Computed values

## Pb2SrHfO6 in Fm-3m, #225
r2SCAN results
DOS within ~0.2 eV of EF: 1.272 states/eV per atom

## Ni5CdO8 in P1
r2SCAN results
net magnetization: 0.14 μ_B/atom

## TiVCrN3 in P3m1, #156
PBE results
enthalpy of formation: -1.05 eV atom⁻¹

## Rh2As in Fm-3m
MACE-MPA-0 (machine-learned potential) results
polycrystalline longitudinal elastic wave velocity vl: 5.605 km s⁻¹
transverse acoustic velocity vT in polycrystalline form: 2.858 km s⁻¹
Debye temperature from elastic wave velocities: 382.1 K